DFT results

## Ru(CH3C(CH)C(CH2)CH3)(CO)3 adsorbed on Al/Ru-terminated RuAl(110)
optB88-vdW//rev-vdW-DF2 results
remark: the same calculation in rev-vdW-DF2 missed its lab check
E_f (vs. Ru(s), CH₄(g), H₂O(g), H₂(g)): 7.66 eV

## SiO₂ layer on the 4H-SiC(11-20) surface, O atom (bonded to 3 Si at 1.81 to 1.84 Å; 0.4 Å from the defect's centre; 2.6 Å into the 4H-SiC from the interface) at a C vacancy (charge 0; 2.2 Å into the 4H-SiC from the interface) in a stack
r2SCAN ΔSCF on HSE06 geometries results
remark: atoms' shifts narrowly missed their lab check; one small model of the interface; atoms move off their sites
ΔBE (O 1s, same atom, with defect minus without): 1.41 eV

## the reaction H2* → 2 H* on Ru(10-15) precovered with 2.4 acac per nm², 1.69 nm² cell, acac: acetylacetonate
r2SCAN+rVV10//rev-vdW-DF2 results
remark: the same calculation in rev-vdW-DF2 missed its lab check on clean surfaces' barriers; it may split as it lands
activation energy from the adsorbed reactant: 0.13 eV

## indium-doped HfO₂, antipolar orthorhombic phase (Pbca), 6.25% of cation sites doped, 1.56% of oxygen sites vacant as compensation, clamped to the polar phase's (001) plane at -2% biaxial strain, in its own lowest orientation, one quasi-random Hf30In2O63 cell
HSE06 on r2SCAN+rVV10 geometries results
remark: not checked against measurements
calculated E_gap (counting any defect levels): 5.21 eV

## clean (10-10)-oriented GaN surface, Cl atom (in Cl4Si2; bonded to Si, and to Ga of the surface; one of 2 alike) of reacted Si2Cl6 (split into Cl4Si2 (on Ga and N) and 2 × Cl (on Ga)), coverage 1.01 per nm²
HSE06 ΔSCF on r2SCAN+rVV10 geometries results
remark: not checked against measurements; other products may be lower
Cl 2p3/2 XPS chemical shift referenced to the Cl atom bonded to Si in the free Si₂Cl₆ molecule: -1.23 eV

## wurtzite AlN (space group P63mc), Mg on Al's site next to Zn on Al's site, in its lowest form at each charge
r2SCAN meta-GGA results
remark: not checked against measurements
lowest of the three principal elastic dipole components, charge -1, Fermi level pinned to the VBM (positive = lattice dilation): 0.5 eV
intermediate principal double-force moment of the defect (elastic dipole, positive = expansive), charge -1, Fermi level at the top of the valence band: 16.5 eV
largest eigenvalue of the defect force-dipole tensor at charge -1, with the Fermi level at the valence band edge (positive when the defect expands the lattice): 17.0 eV

## initial complex formed between W(OH)Cl₄ and H₂O in the gas phase before protolytic cleavage to W(OH)₂Cl₃ and HCl, doublet
ωB97M-V//ωB97X-D3(BJ) results
remark: not checked against measurements; strong spin-orbit coupling is left out
ΔH(298 K) relative to separated reactants: -70.4 kJ/mol

## beta-silicon nitride (space group P6₃/m), (Oᵢ + O_N) complex, on the N site with 3 Si neighbours at a mean 1.73 Å, net spin 1 μB at charge 0 and 0 μB at charge -1
HISS results
remark: such values missed their lab check
effective phonon energy ħΩ in charge state 0, along the 0/-1 configuration coordinate: 42 meV
energy released on relaxing charge state -1 from the equilibrium geometry of charge state 0 to its own: 1.45 eV
Huang–Rhys factor in charge state -1, starting from the geometry of charge state 0: 32
effective phonon energy ħΩ in charge state -1, along the 0/-1 configuration coordinate: 41 meV
emission FWHM at 0 K for electron capture in charge state 0: 0.56 eV

## Sn atom inserted into amorphous ZrB₂, relaxed from the largest voids, mean over sites
r2SCAN meta-GGA results
remark: not checked against measurements; a learned potential made the glass
solution energy with respect to elemental bulk Sn: 1.93 eV

## reaction of RuH₂(PF₃)₄ with HCl to form RuHCl(PF₃)₄ and H₂ in the gas phase
PW6B95-D3(BJ)//ωB97X-D3(BJ) (ωB97X-V for some structures) results
remark: the same calculation in ωB97M-V missed its lab check on activation energies
Δ‡H at 298 K (singlet PES, referenced to separated reactants): 149.2 kJ/mol

## lone Zr adatom at a square-microfaceted A step on Co(0001)
transition-state theory on RPBE results
remark: the same calculation in r2SCAN+rVV10 missed its lab check on barriers; only a scale, as the barrier is under 3 kT
k_terrace per path for hopping (T = 400 °C): 1.2e+11 s⁻¹

## free-standing slab model of the anatase (I41/amd) TiO₂ (101) surface containing 6 cation layers, 2×1 cell, bare, doped with 1 La for Ti and 1 F for O per 39 Å² cell, dopants in the middle layers
r2SCAN+rVV10 results
remark: not checked against measurements
solution energy (taking up hexagonal La2O3 and HF and giving off rutile TiO2 and H2O): 0.937 eV per La
absolute change in vacuum-level offset upon doping: 0.06 eV

## hydroxylated hexagonal La2O3(0001), with 10.0 OH per nm², band of the O-H stretch of weakly hydrogen-bonded OH bonded to Hf and two La (one mode per cell) at the reacting site after the step O-HfCl3* + H2O → O-HfCl2(OH)* + HCl (earlier: HfCl4 binds at O-H and loses Cl as HCl), 1.2 nm² cell
rev-vdW-DF2 results
remark: not checked against measurements; one of several forms of this termination; the product may have lower forms
infrared band strength per cell for out-of-plane polarisation: 7.9 km/mol

## GaF₃(01-12) (6-fold coordinated site), reaction Ga* + 3 F* + 3 H(Me2amd)(g) → Ga vacancy + Ga(Me2amd)3(g) + 3 HF(g) (Me2amd = N,N'-dimethylacetamidinate) at a top Ga atom (originally bonded to 6 F), 2.01 nm² cell
RPBE//r2SCAN+rVV10 results
remark: r2SCAN+rVV10 missed its lab check on which materials etch
ΔE_overall per atom removed: 2.88 eV

## zinc-blende ZnSe, point defect C_Se, charge -2, no free-carrier scattering, 1e20 defects/cm³
PBEsol (partly with r2SCAN force constants) + T-matrix and Boltzmann transport results
remark: the same calculation in r2SCAN missed its lab check on dopants that give free carriers; the defect's scattering is probably a little low
lattice thermal conductivity κ_L at 200 K: 21.4 W/m·K
lattice thermal conductivity κ_L at 400 K: 10.8 W/m·K
lattice thermal conductivity κ_L at 600 K: 6.91 W/m·K

## monoclinic zirconia, (V_O + Ti_Zr) complex, charge 0, spin 1, on the O site with 3 Zr at a mean 2.09 Å, about C1 symmetry, nucleus: Zr with 6 O at 2.04 to 2.16 Å, 4.14 Å from the atom with the most spin
HSE06 hybrid DFT results
remark: hardly checked against measurements for such a metal; the isotropic part lacks core polarization
axial hyperfine parameter b of ⁹¹Zr (defined by A∥ = a + 2b): -3.86 MHz

## amorphous HfO2 with 6.7 F per nm², surface Hf atom (bonded to 5 O and F, and to Cl of the adsorbate; 3.3 Å below the adsorbate-free surface's top heavy atom) beside intact adsorbed AlMe2Cl, coverage 0.84 per nm²
r2SCAN ΔSCF on r2SCAN+rVV10 geometries results
remark: its lab check passed, but had no case like this; one small patch, and a learned potential made the glass; the surface is metastable, as it has a lower form; its calibration, in a metal, may not carry over; less sure for a transition metal in a compound
E_B(Hf 4f7/2) (adsorbate-free surface E_vac = 0, calibrated to one experimental line): 22.71 eV

## gaseous LaEt3, name: triethyllanthanum
ωB97M-V without VV10//ωB97X-D3(BJ) results
permanent dipole moment (PDM): 1.59 D

## the aqueous equilibrium [ReO3(OH)(H2O)] + C6H6O2 ⇌ [ReO3(C6H5O2)(H2O)] + H2O, ligand, in any protonation state: catecholate
PBE0-D3(BJ)/SMD//B3LYP-D4 with no outer waters results
remark: not checked against measurements, and ωB97M-V/SMD's mean absolute error on binding constants is 9.3 log units
log K_eq at 25 °C: -2.1

## aqueous cleavage of the Si-O bond of Si(OH)2-O in the ring Si(OH)2O(SiH2O) (a cluster model of strained SiO2) by F⁻ with NH4⁺, 3 further explicit waters, etchant at 1 mol/L, its parts already together, associative path
ωB97M-V/C-PCM//B3LYP-D4 results
remark: this method missed its lab check; the change with temperature is unreliable
base-10 logarithm of the per-bond Eyring rate in s⁻¹ at 80 °C and a pre-associated etchant concentration of 1 mol L⁻¹: 8.4

## N dangling bond plus added H (two Si back-bonds) near the Si₃N₄/Al₀.₂₅Ga₀.₇₅N polar-face interfaces, 4.6 Å into the amorphous Si3N4 from interface 2, the N face, (000-1), of Al0.25Ga0.75N against Si3N4
r2SCAN meta-GGA results
remark: one site in one model; a lower structure may be missing; not checked against measurements
H binding energy (positive if bound) relative to interstitial H 5.7 Å into amorphous Si₃N₄, Fermi level at the VBM of Al₀.₂₅Ga₀.₇₅N: 0.62 eV
H binding energy, E_F at the center of the Al₀.₂₅Ga₀.₇₅N band gap, reference interstitial H 5.7 Å into amorphous Si₃N₄, positive when bound: 1.69 eV

## α-cristobalite SiO₂(101) surface with 4.9 single silanol groups per nm², band of the O-H stretch of weakly hydrogen-bonded OH bonded to Si (the lower in wavenumber of 2 such; 4 modes per cell) at the reacting site before the step O-H* + RuCpEt(CO)2 → O-Ru(C5H5)(CO)2* + C2H6, 1.6 nm² cell
r2SCAN+rVV10 results
mean internuclear distance r of the bonds taking part in the stretch: 0.968 angstrom
bond-parallel Cartesian force constant k_∥ between the two bonded atoms: 47.1 eV/Å²
H-bond contact distance between H and O: 2.30 angstrom

## near-interface V_O, SiO₂ on the polar faces of Al₀.₂₅Ga₀.₇₅N, 3.6 Å into the amorphous SiO2 from interface 1, the metal face, (0001), of Al0.25Ga0.75N against SiO2, at a site bonded to 2 Si
r2SCAN meta-GGA results
remark: one site in one model; the same calculation in HSE06 missed its lab check
Fermi level position above the Al₀.₂₅Ga₀.₇₅N VBM where the stable charge state changes between +2 and +1: 1.88 eV
Fermi level position above the Al₀.₂₅Ga₀.₇₅N VBM where the stable charge state changes between +1 and 0: 2.45 eV

## non-crystalline In-Zn oxide of metal composition In:Zn = 5:1, In atom (neighbours O at 2.18, 2.24, 2.28, 2.34, 2.39 and 2.54 Å; H at 1.82 Å; nearest metal In at 3.26 Å; 1.82 Å from the defect) at an O vacancy with one H 2.3 Å away (charge 0; as H on metal; the missing O was bonded to 3 In; the metals nearest to the vacant site are In at 1.9 Å, In at 2.1 Å, In at 2.2 Å, In at 2.9 Å and In at 3.3 Å)
LAK on r2SCAN geometries results
remark: a learned potential made the glass; it may ionize in a larger cell; this form is never the stable one in HSE06
s-projected atomic spin population (PAW sphere): 0.007 electrons
p-orbital spin population in the atom's PAW sphere: 0.007 electrons
d component of the site-projected spin magnetisation (PAW sphere): 0.003 electrons